SnSeCl (P-1, #2) by r2SCAN+rVV10 → computed least direct gap 1.80 eV, computed band gap with spin-orbit coupling 1.58 eV